Simulation summary

r2SCAN predicts that Ta interstitial in a-Si3N4 (for q = +4, averaged over cells with only the lowest-energy site of each counted) (remark: this method missed its lab check; a learned potential made the glass; the guest binds to a flaw of the glass in some cells) has a minimum interatomic distance to Ta of 1.98 angstrom. r2SCAN gives an extra Ta atom in amorphous Si2N2O (charge +2, mean over cells' lowest sites) (remark: this method missed its lab check; a learned potential made the glass; the guest binds to a flaw of the glass in some cells) a minimum interatomic distance to Ta of 1.93 angstrom.